Hg6Cu (space group R-3m) was studied in vdW-DF3-opt1, where its ΔHf equals 0.1 eV per atom.